Calculated properties

- AgCu2TiS4 (I-42m), Se substituting for S, 1 in 16: r2SCAN+rVV10+SOC D(E) averaged from about 0.4 eV below to about 0.4 eV above E_F 0.645 states/eV per atom
- Pd6Cu2B (Fm-3m), Ni substituting for Pd, 1 in 24: r2SCAN+rVV10 (remark: doubtful) D(E) averaged from about 0.4 eV below to about 0.4 eV above E_F 0.587 states/eV per atom